Calculated properties

crystal & symmetry & system & theory & remark & result \\
\hline
β-Si3N4(0001) with 6.0 OH and 6.0 NH per nm² & - & Zr atom (in C8H25N4Zr; bonded to 4 N, and to O of the surface) of reacted Zr(NMe2)4 (turned into C8H25N4Zr (with H from the slab, on O)), coverage 0.67 per nm² & HSE06 ΔSCF on r²SCAN+rVV10 geometries & not checked against measurements; the surface is metastable, as it has a lower form; other products may be lower; less sure for a transition metal in a compound & core-level Zr 3d5/2 binding-energy shift relative to Zr bonded to 4 N in gaseous Zr(NMe2)4 1.13 eV \\
Ir(CH2CHCH2)(CO)3(ads) → Ir(CH2CHCH2)(CO)2(ads) + CO(ads) on O-covered Ir(111), initial O coverage 7.4 atoms nm⁻² & - & surface cell area 1.61 nm² & RPBE//rev-vdW-DF2 & - & ETS relative to the gas-phase reactant -0.17 eV \\
α-cristobalite SiO2(101) with 4.9 single silanols per nm² & - & band of the Si-O stretch of OH bonded to Hf and Si (one mode per cell) at the reacting site before the step O-HfCl3* + NH3 → O-HfCl2(NH2)* + HCl (earlier: HfCl4 binds at O-H and loses Cl as HCl), 1.6 nm² cell & PBEsol & not checked against measurements; less sure, as it couples to atoms that were held; rough, from few k-points & IR band intensity per simulation cell (sum over both field directions parallel to the surface) 280 km/mol \\
amorphous In-Ga-Zn oxide (In:Ga:Zn = 2:1:2) & - & Zn atom (neighbours O at 1.87, 1.95, 1.98 and 1.99 Å; nearest metal Zn at 2.59 Å; 2.16 Å from the defect) at an O vacancy with one H 3.8 Å away (charge 0; as H on metal; the missing O was bonded to 2 In and 1 Zn; the metals nearest to the vacant site are Zn at 1.6 Å, Ga at 1.8 Å, Zn at 2.2 Å, Zn at 3.1 Å and In at 3.1 Å) & LAK on r²SCAN geometries & not checked against measurements; a learned potential made the glass; the isotropic part lacks core polarization; this form is never the stable one in HSE06 & a_iso(⁶⁷Zn) -11.3 MHz; smallest-magnitude ⁶⁷Zn A-tensor principal component -10.9 MHz; ⁶⁷Zn hyperfine principal value (intermediate in magnitude) -11.1 MHz; largest-magnitude principal value of the ⁶⁷Zn hyperfine tensor -11.9 MHz \\
rutile TiO2 & P42/mnm & interstitial H, net spin 0 μB at charge +1 and 1 μB at charge 0 & HSE06 & depends on the cell's size & offset ΔQ of the potential energy curve minima for charge states +1 and 0 2.92 amu^½ Å; largest atomic displacement between the +1 and 0 charge states 0.12 Å \\
wurtzite AlN & P63mc & Mn on Al's site, charge 0, spin 2, about C3v symmetry, nucleus: Al with 4 N at 1.89 to 1.92 Å, 4.93 Å from the atom with the most spin & PBEsol on HSE06 geometries & the isotropic part lacks core polarization & isotropic ²⁷Al HFCC 0.19 MHz; ²⁷Al anisotropic hyperfine constant b (A∥ = a + 2b) 0.14 MHz \\
the reaction Ti(CH3)2Cp2* → Ti(CH2)(CH3)Cp2* + H* on N/Ti-terminated TiN(100) & - & - & RPBE//rev-vdW-DF2 & the reactant is unbound in this method, so this means little & ETS − EIS, with the adsorbed reactant as initial state 1.54 eV \\
amorphous multicomponent oxide with In, Ga and Zn cations in a mole ratio of 5:1:3 & - & O atom (bonded to 1 In, 1 Ga and 2 Zn; 2.49 Å from the defect) at an O vacancy (charge 0; the missing O was bonded to 1 In, 1 Ga and 1 Zn; nearest metals Ga at 1.4 Å, Zn at 1.6 Å, In at 2.1 Å, Zn at 3.3 Å and Zn at 3.4 Å) & r2SCAN & not checked against measurements; a learned potential made the glass; with the core hole its sign may differ & initial-state ΔBE(O 1s) vs. the O mean in the defect-free film 0.00 eV; ΔEB(O 1s, initial state) with respect to the same site in the defect-free cell 0.20 eV \\
BN (boron nitride) & F-43m, #216 & Mn(B) defect, net magnetization 1 μB (q = +1), 2 μB (q = 0), metastable geometry for q = 0 & DD-r²SCAN & a lower electronic state was found & offset ΔQ of the potential energy curve minima for charge states +1 and 0 1.29 amu^½ Å; largest atomic displacement between the +1 and 0 charge states 0.13 Å \\
sphalerite-type ZnS(110), clean surface & - & etch step *Zn + *SH + HBr(g) → *Zn-Br + H2S(g) (HBr turning SH into H2S; once the site has reacted with 1 HBr), 1.22 nm² surface cell & RPBE//r²SCAN+rVV10 & not checked against measurements; a higher saddle may lie on the way; a lower path may exist; the barrier may be largely the molecule's release from another site; the saddle may be that of another motion & activation energy from the adsorbed state 0.72 eV; energy of the TS referenced to the separated reactants 0.63 eV; reverse activation energy from the adsorbed products 1.27 eV; highest overall barrier between any state and a later state, with the desorption step counted 0.72 eV \\
adsorbate-free Mo(110) surface & - & ordered monolayer of the carboxylic acid C12H22O2 (R-COOH → RCOO* + ½ H2, R = undec-10-enyl) & BEEF-vdW on rev-vdW-DF2 geometries & not checked against measurements; a small difference, which magnifies errors; at one density or more, a carboxylate has bent over, and binds through its carbon too & reaction energy per additional molecule as coverage goes from 3.58 to 4.09 nm⁻² (negative if favourable) -1.9 eV; reaction energy per additional molecule as coverage goes from 4.09 to 4.77 nm⁻² (negative if favourable) -2.4 eV \\
amorphous oxide of In and Zn in the atomic ratio 1:5 & - & O atom (bonded to 1 In and 3 Zn; to 2 In and 3 Zn without the defect; 2.86 Å from the defect) at an O vacancy holding one H (charge -1; as H on metal; the missing O was bonded to 4 Zn; nearest metals Zn at 1.7 Å, Zn at 1.8 Å, Zn at 1.9 Å, Zn at 2.1 Å and Zn at 3.2 Å) & r2SCAN & not checked against measurements; a learned potential made the glass; it may ionize in a larger cell; metals trap two of the electrons, and in HSE06 such forms are almost never as stable as charge +1; without the cell's charged background, about 0.2 eV higher per unit of positive charge; with the core hole its sign may differ & initial-state ΔBE(O 1s) vs. the O mean in the defect-free film -0.22 eV; ΔEB(O 1s, initial state) with respect to the same site in the defect-free cell -0.26 eV \\
substitutional Re on the W site in amorphous WSi2 & - & mean of the per-site values & r2SCAN & not checked against measurements; a learned potential made the glass; sites were chosen for an easy hop of the host's atom & energy gained on bringing a W vacancy from far away to a neighbouring site 0.20 eV; Em into a neighbouring V_W 2.43 eV; relative activation energy for vacancy hopping vs W (barrier difference less binding) -0.12 eV \\
cubic gallium(III) arsenide & - & O(As) defect, neutral, off-center O, 1 unpaired electron & PBEsol (partly with r²SCAN force constants) + T-matrix & not checked against measurements; leaves out scattering by the defect's spin or reorientation; rough, as it relaxed to another structure than r2SCAN's; that move may be an artifact of one k-point & frequency of the lowest phonon-scattering resonance, sharp or broad, determined from scattering phase shifts 3.2 THz \\
gaseous Zn(allyl)Cl & - & name: (allyl)chlorozinc & binary-encounter-Bethe (BEB) theory on G0W0 levels//ωB97X-D3(BJ) & not checked against measurements & Maxwellian-averaged ionization rate coefficient at an electron temperature of 2 eV 3.7e-16 m³/s; Maxwellian-averaged ionization rate coefficient at an electron temperature of 3 eV 3e-15 m³/s; Maxwellian-averaged ionization rate coefficient at an electron temperature of 5 eV 1.9e-14 m³/s; Maxwellian-averaged ionization rate coefficient at an electron temperature of 10 eV 9.9e-14 m³/s \\
Si–O bond cleavage in Si(OH)3-OH by F⁻ in aqueous solution & - & 1 M etchant, 2 more waters treated explicitly, associative channel & ωB97M-V/C-PCM//B3LYP-D4 & this method missed its lab check & complexation free energy at 25 °C (reactant complex minus separated reactants) -7.9 kJ mol⁻¹; G(TS1) − G(separated reactants) for Si–F formation at 25 °C 21.6 kJ mol⁻¹; Gibbs energy of the addition intermediate at 25 °C measured from the isolated reactants 9.8 kJ mol⁻¹; ΔG(separated reactants → TS2) for Si–O bond cleavage with transfer of hydrogen at 25 °C 54.6 kJ mol⁻¹; G(product complex) − G(separated reactants) at 25 °C 10.1 kJ mol⁻¹ \\
aqueous [Co(C6H15NO3)(H2O)2]²⁺ & - & octahedral, quartet, ligand bound by 3 alcohol OH and 1 amine N, protonated at coordinated alcohol O ×3; ligand, in any protonation state: triethanolamine & B3LYP-D4/C-PCM with 12 explicit outer waters & - & average cobalt–alcohol OH bond length 2.115 Å; mean cobalt–amine nitrogen bond length 2.204 Å; mean Co–O(water) bond distance 2.147 Å; number of H-bonds donated to outer-shell waters 7; total number of HBs accepted from the outer solvating waters 2 \\
amorphous InGaZnO4 with 6.9 OH per nm² & - & C atom (in C6H18HfN3; bonded to 3 H and N; C-N 1.45 Å; one of 5 alike) of the adsorbed product of the step O-H* + Hf(NMe2)4 → O-Hf(NMe2)3* + HNMe2, coverage 0.86 per nm² & HSE06 ΔSCF on r²SCAN+rVV10 geometries & not checked against measurements; one small patch, and a learned potential made the glass; the surface is metastable, as it has a lower form; the product may have lower forms & core-level shift of C 1s, referenced to C bonded to 3 H and N in isolated Hf(NMe2)4, mean of 8 such atoms -0.88 eV \\
bixbyite yttria & - & N(O) defect, total magnetic moment 1 μB for q = +2 and 0 μB for q = +1 & HISS & one charge is never the lowest (negative U); the spin is unsure; this method missed its lab check & double donor level (+2/+1) above Ev 2.66 eV; double donor level (+2/+1) below Ec 3.76 eV \\
bilayer of WSiGeN4 (N-Si-N-W-N-Ge-N from the bottom) midway between AbBcBbA BcCaCcB and AbBcBbA CaAbAaC stacking & - & site order: bottom to top, uppercase = anion & optB86b-vdW & not checked against measurements & stacking energy relative to AbBcBbA BcCaCcB 10.45 meV per unit cell; vertical distance between the nearest atomic planes of adjacent layers 3.019 Å; potential step ΔV (upper minus lower vacuum) -1007.4 mV \\
near-interface Si dangling bond backed by three Si, SiO2 on Si(001), model 3 & - & 0.8 Å into the Si from interface 2, total charge 0, reaction: Si• + HF → Si-F + H & r²SCAN+rVV10 & one path at one site in one model; the released atom ends up bonded, not free; not checked against measurements & ΔEIS vs. DB⁰ + HF(g) -0.28 eV; transition-state energy relative to the isolated neutral dangling bond and gas-phase HF 0.77 eV \\
amorphous oxide of In and Ga in the atomic ratio 1:1 & - & O atom (bonded to 2 In and 1 Ga; 3.42 Å from the defect) at an O vacancy (charge 0; the missing O was bonded to 3 Ga; nearest metals Ga at 1.4 Å, Ga at 1.9 Å, Ga at 2.3 Å, In at 3.4 Å and Ga at 3.7 Å) & r2SCAN & such values missed their lab check; a learned potential made the glass & nuclear quadrupole coupling constant C_Q of ¹⁷O 5.87 MHz; asymmetry ηQ of the quadrupole coupling tensor 0.30 \\
alpha-aluminum oxide & R-3c, #167 & Y(Al)–Cl(O) complex, charge +2, spin 1/2, about C1 symmetry, nucleus: O with 3 Al at 1.86 to 1.94 Å and 1 Y at 2.09 Å, 2.2 Å from the atom with the most spin & HSE06 & - & atomic p spin population ρp (PAW sphere) 0.159 electrons \\
reaction HI* → H* + I* on Ru(0001) precovered with 1.9 (Cp) per nm² & - & surface cell area 1.59 nm² & rev-vdW-DF2 & this method missed its lab check on clean surfaces' barriers & ETS − EIS, with the adsorbed reactant as initial state 0.21 eV; transition-state energy relative to the separately adsorbed products 2.50 eV \\